First-principles data

formula & symmetry & case & theory & remark & result \\
\hline
Ba2SiSSe3 & P21/m & P substituting for Se (site 1 of 2), 8.33% P & DFT (PBEsol) & - & net spin moment of the cell 1 μB; largest spin moment on one atom 0.350 μB \\
barium cobalt sulfide BaCo2S3 & Cmcm & As on the S site (4-fold site), 1 in 12 & HSE03 & doubtful: the result may owe much to the strain of another method's geometry & net spin moment of the cell 19 μB; largest spin moment on one atom 2.307 μB \\
Mg2CuAs2O8 & P-1 & neutral F in an interstitial position, 26-atom cell & DFT (PBEsol) & - & net spin moment of the cell 1 μB; largest spin moment on one atom 0.596 μB \\
calcium copper platinum oxide CaCuPtO4 & Imma & neutral vacancy on the Pt sublattice, 28-atom cell & SOGGA11 & doubtful: the moment doesn't fit the electron count, so bands are partly filled on this k-mesh & net spin moment of the cell 1.444 μB; largest spin moment on one atom 0.156 μB \\
cesium magnesium manganese chloride Cs2MgMnCl6 & I4/mmm & Te on the Cl site, 1 in 18 & r2SCAN meta-GGA & doubtful: the run may have ended in a false, metastable or unconverged electronic or spin state & net spin moment of the cell 16 μB \\
Tl3CO3F & P63/m & B on the C site, 1 in 4 & r2SCAN meta-GGA & doubtful: the moment doesn't fit the electron count, so bands are partly filled on this k-mesh & net spin moment of the cell 0.875 μB; largest spin moment on one atom 0.177 μB \\
ilmenite-type zinc metastannate & R-3 & Fe on the Zn site, 1 in 8 & DFT (PBEsol) & doubtful: the moment doesn't fit the electron count, so bands are partly filled on this k-mesh & net spin moment of the cell 4.373 μB; largest spin moment on one atom 3.618 μB \\
stannite Cu2HgGeS4 & I-42m & Fe substituting for Ge, 1 in 4 & DFT (PBEsol) & doubtful: the moment doesn't fit the electron count, so bands are partly filled on this k-mesh & net spin moment of the cell 3.778 μB; largest spin moment on one atom 2.941 μB \\
Ag3MnP2O8 & P-1 & neutral native O interstitial, 42-atom cell & N12 & doubtful: the run may have ended in a false, metastable or unconverged electronic or spin state & net spin moment of the cell 14 μB \\
lithium silver aluminum selenide LiAgAl2Se4 & I-42m & neutral vacancy on the Al sublattice, 40-atom cell & AM05 & doubtful: the moment doesn't fit the electron count, so bands are partly filled on this k-mesh & net spin moment of the cell 2.473 μB; largest spin moment on one atom 0.185 μB \\
magnesium cyanamide & R-3m & Cr on the Mg site, 1 in 16 & DFT (PBEsol) & - & net spin moment of the cell 4.002 μB; largest spin moment on one atom 3.437 μB \\
scandium indium aluminum nitride ScIn2AlN4 & Amm2 & neutral vacancy on the In sublattice, 32-atom cell & r2SCAN meta-GGA & - & net spin moment of the cell 3 μB; largest spin moment on one atom 0.695 μB \\
intermetallic MgMnAu14 & P4/mmm & neutral O in an interstitial position, 32-atom cell & r2SCAN meta-GGA & doubtful & net spin moment of the cell 9.243 μB \\
sodium lanthanum ruthenium oxide NaLa2RuO6 & P21/c & Li on the Na site, 1 in 4 & SCAN+rVV10 & not the ground state & net spin moment of the cell 12 μB; largest spin moment on one atom 2.008 μB \\
silver aluminum oxide & Pna21 & Rh on the Ag site, 1 in 8 & r2SCAN+D3(BJ) & - & net spin moment of the cell 2 μB; largest spin moment on one atom 1.532 μB \\
lanthanum bismuth aluminum oxide LaBi2AlO6 & R3 & Sr on the La site, 1 in 4 & r2SCAN meta-GGA & - & net spin moment of the cell 1 μB; largest spin moment on one atom 0.133 μB \\
Be5Zn5S8Te2 & Cm & Cu on the Zn site (site 3 of 5), 1 in 10 & RS-DDH & doubtful & net spin moment of the cell 0.000 μB; largest spin moment on one atom 0.124 μB \\
strontium antimonide Sr2Sb & I4/mmm & Pb on the Sb site, 1 in 10 & SCAN & - & net spin moment of the cell 1 μB; largest spin moment on one atom 0.034 μB \\
U2Ir2Sn & P4/mbm & In substituting for Sn, 25% In & r2SCAN meta-GGA & doubtful & net spin moment of the cell 13.58 μB \\
intermetallic WIrCo2 & Ama2 & - & HSE06 hybrid DFT & - & net spin moment of the cell 19.68 μB; largest spin moment on one atom 1.705 μB \\
CaSc4NiO8 & R3m & F substituting for O (next to 1 Ni and 3 Sc), 1 in 16 & r2SCAN+rVV10 & - & net spin moment of the cell 3 μB; largest spin moment on one atom 1.663 μB \\
barium lead hafnium oxide BaPbHf2O6 & Imm2 & N on the O site (site 1 of 3), 1 in 18 & DD-PBE0 & - & net spin moment of the cell 1 μB \\
KCdSbCl6 & P312 & neutral H in an interstitial position, 27-atom cell & SOGGA11 & - & net spin moment of the cell 1 μB; largest spin moment on one atom 0.314 μB \\
intermetallic TaCo2 & Fd-3m & Re on the Ta site, 1 in 8 & DFT (PBEsol) & doubtful & net spin moment of the cell 4.575 μB \\